a-InGaO (In:Ga = 3:1), O atom (bonded to 3 In and 1 Ga; 2.68 Å from the defect) at an O vacancy holding one H (charge +1; as H on metal; the missing O was bonded to 3 In and 1 Ga; nearest metals Ga at 2.0 Å, In at 2.1 Å, In at 2.2 Å, In at 2.4 Å and In at 3.6 Å) / r²SCAN (remark: such values missed their lab check; a learned potential made the glass) / quadrupole coupling C_Q of ¹⁷O: -2.02 MHz / field-gradient asymmetry η: 0.69
amorphous In-Ga-Zn oxide (In:Ga:Zn = 5:1:6), O atom (bonded to 2 In and 2 Zn; to 3 In and 1 Zn without the defect; 3.18 Å from the defect) at an O vacancy holding one H (charge -1; as H on metal; the missing O was bonded to 4 Zn; nearest metals Zn at 1.8 Å, Zn at 1.9 Å, Zn at 2.1 Å, Zn at 2.1 Å and Ga at 3.5 Å) / r²SCAN (remark: such values missed their lab check; a learned potential made the glass; it may ionize in a larger cell; metals trap two of the electrons, and in HSE06 such forms are almost never as stable as charge +1) / quadrupole coupling C_Q of ¹⁷O: -2.54 MHz / field-gradient asymmetry η: 0.12
a-GaZnO (Ga:Zn = 1:5), O atom (bonded to 1 Ga and 3 Zn; 3.23 Å from the defect) at an O vacancy holding two H (charge 0; as two H on metals; the missing O was bonded to 1 Ga and 3 Zn; nearest metals Ga at 1.6 Å, Zn at 2.1 Å, Zn at 2.2 Å, Zn at 3.0 Å and Zn at 3.5 Å) / HSE06 on r2SCAN geometries (remark: such values missed their lab check; a learned potential made the glass; includes a lasting rearrangement of the glass) / quadrupole coupling C_Q of ¹⁷O: 1.63 MHz
Ga2O3 in the amorphous state, O atom (bonded to 3 Ga; 2.45 Å from the defect) (the higher in coupling of 2 such) at interstitial H (charge -1; as a hydroxyl; nearest metals Ga at 2.5 Å, Ga at 2.6 Å, Ga at 3.1 Å, Ga at 3.1 Å and Ga at 3.2 Å) / HSE06 on r2SCAN geometries (remark: such values missed their lab check; a learned potential made the glass; metals trap two of the electrons; includes a lasting rearrangement of the glass) / quadrupole coupling C_Q of ¹⁷O: 6.99 MHz
amorphous In-Ga-Zn oxide (In:Ga:Zn = 1:4:1), O atom (bonded to 1 In and 2 Ga; 3.85 Å from the defect) at an O vacancy (charge +2; the missing O was bonded to 2 Ga and 1 Zn; nearest metals Ga at 1.9 Å, Zn at 2.1 Å, Ga at 2.6 Å, Ga at 3.4 Å and Ga at 3.4 Å) / HSE06 on r2SCAN geometries (remark: such values missed their lab check; a learned potential made the glass; includes a lasting rearrangement of the glass) / quadrupole coupling C_Q of ¹⁷O: 5.04 MHz
amorphous multicomponent oxide with In, Ga and Zn cations in a mole ratio of 2:3:1, O atom (bonded to 3 Ga; 2.86 Å from the defect) at an O vacancy holding one H (charge -1; as H on metal; the missing O was bonded to 1 In and 2 Ga; nearest metals Ga at 1.7 Å, In at 1.8 Å, Ga at 2.1 Å, Ga at 3.0 Å and Ga at 3.5 Å) / r²SCAN (remark: such values missed their lab check; a learned potential made the glass; the structure isn't a minimum in HSE06; metals trap two of the electrons, and in HSE06 such forms are almost never as stable as charge +1; includes a lasting rearrangement of the glass) / quadrupole coupling C_Q of ¹⁷O: 5.35 MHz / field-gradient asymmetry η: 0.21
a-GaZnO (Ga:Zn = 1:1), O atom (bonded to 2 Ga and 1 Zn; 3.58 Å from the defect) at an O vacancy (charge +2; the missing O was bonded to 2 Ga and 1 Zn; nearest metals Ga at 1.6 Å, Ga at 2.0 Å, Zn at 2.0 Å, Zn at 3.0 Å and Zn at 3.4 Å) / LAK on r2SCAN geometries (remark: such values missed their lab check; a learned potential made the glass; includes a lasting rearrangement of the glass) / quadrupole coupling C_Q of ¹⁷O: 5.10 MHz
amorphous In-Ga oxide (In:Ga = 1:5), O atom (bonded to 1 In and 2 Ga; 3.89 Å from the defect) at an O vacancy holding one H (charge -1; as H on metal; the missing O was bonded to 1 In and 2 Ga; nearest metals In at 1.8 Å, Ga at 2.0 Å, Ga at 2.2 Å, Ga at 3.3 Å and Ga at 3.5 Å) / LAK on r2SCAN geometries (remark: such values missed their lab check; a learned potential made the glass; metals trap two of the electrons, and in HSE06 such forms are almost never as stable as charge +1) / quadrupole coupling C_Q of ¹⁷O: 5.72 MHz
amorphous In-Zn oxide (In:Zn = 1:3), O atom (bonded to 1 In and 3 Zn; 3.88 Å from the defect) at interstitial H (charge -1; as a hydroxyl; nearest metals Zn at 2.4 Å, Zn at 2.4 Å, Zn at 2.7 Å, Zn at 2.8 Å and Zn at 2.9 Å) / r²SCAN (remark: such values missed their lab check; a learned potential made the glass; it may ionize in a larger cell; metals trap two of the electrons, and in HSE06 such forms are almost never as stable as charge +1; includes a lasting rearrangement of the glass) / quadrupole coupling C_Q of ¹⁷O: 1.43 MHz / field-gradient asymmetry η: 0.73
amorphous multicomponent oxide with In, Ga and Zn cations in a mole ratio of 2:1:3, O atom (bonded to 2 In and 1 Zn; 3.58 Å from the defect) at an O vacancy (charge 0; the missing O was bonded to 2 In, 1 Ga and 1 Zn; nearest metals In at 1.7 Å, Zn at 1.9 Å, Ga at 2.1 Å, In at 2.7 Å and Zn at 3.7 Å) / r²SCAN (remark: such values missed their lab check; a learned potential made the glass) / quadrupole coupling C_Q of ¹⁷O: 4.87 MHz / field-gradient asymmetry η: 0.61
a-GaZnO (Ga:Zn = 1:2), O atom (bonded to 1 Ga and 2 Zn at 1.84 to 1.90 Å), pristine structure from quench run 3 / r²SCAN (remark: such values missed their lab check; a learned potential made the glass) / quadrupole coupling C_Q of ¹⁷O: 5.24 MHz / field-gradient asymmetry η: 0.26
InGaZnO4 in the amorphous state, O atom (bonded to 1 In, 1 Ga and 1 Zn; to 2 In, 1 Ga and 1 Zn without the defect; 3.15 Å from the defect) at an O vacancy holding one H (charge -1; as H on metal; the missing O was bonded to 1 In, 1 Ga and 1 Zn; nearest metals Zn at 1.7 Å, In at 1.9 Å, Ga at 2.3 Å, Ga at 2.6 Å and Ga at 3.1 Å) / HSE06 on r2SCAN geometries (remark: such values missed their lab check; a learned potential made the glass; it may ionize in a larger cell; metals trap two of the electrons, and in HSE06 such forms are almost never as stable as charge +1) / quadrupole coupling C_Q of ¹⁷O: -2.87 MHz
a-InGaO (In:Ga = 2:1), O atom (bonded to 1 In and 2 Ga; 3.13 Å from the defect) at interstitial H (charge -1; as H on metal; nearest metals In at 1.9 Å, In at 2.3 Å, Ga at 3.0 Å, Ga at 3.1 Å and In at 3.2 Å) / LAK on r2SCAN geometries (remark: such values missed their lab check; a learned potential made the glass; usually not the lowest form at this charge) / quadrupole coupling C_Q of ¹⁷O: 4.81 MHz
amorphous multicomponent oxide with In, Ga and Zn cations in a mole ratio of 4:1:1, O atom (bonded to 3 In and 1 Ga at 1.96 to 2.27 Å), pristine structure from quench run 5 / HSE06 on r2SCAN geometries (remark: such values missed their lab check; a learned potential made the glass) / quadrupole coupling C_Q of ¹⁷O: -2.15 MHz
amorphous multicomponent oxide with In, Ga and Zn cations in a mole ratio of 3:2:1, O atom (bonded to 1 In and 2 Zn; 2.92 Å from the defect) at an O vacancy holding one H (charge -1; as H on metal; the missing O was bonded to 1 In, 1 Ga and 2 Zn; nearest metals Ga at 1.8 Å, Zn at 1.8 Å, In at 2.4 Å, Zn at 2.4 Å and Ga at 2.6 Å) / LAK on r2SCAN geometries (remark: such values missed their lab check; a learned potential made the glass; it may ionize in a larger cell; metals trap two of the electrons, and in HSE06 such forms are almost never as stable as charge +1) / quadrupole coupling C_Q of ¹⁷O: 5.23 MHz
amorphous In-Zn oxide (In:Zn = 2:1), O atom (bonded to 2 In and 1 Zn; 2.85 Å from the defect) at an O vacancy (charge +2; the missing O was bonded to 3 In and 1 Zn; nearest metals Zn at 2.1 Å, In at 2.4 Å, In at 2.5 Å, In at 3.0 Å and Zn at 3.7 Å) / LAK on r2SCAN geometries (remark: such values missed their lab check; a learned potential made the glass; includes a lasting rearrangement of the glass) / quadrupole coupling C_Q of ¹⁷O: 5.59 MHz